{"compound": "MgZnSe2", "space_group": "P-4m2", "system": "interstitial Cl, an ordered alloy", "method": "DD-RSH-CAM", "distance from the Cl atom to its nearest neighbour, Mg (charge -1) [Å]": 2.35}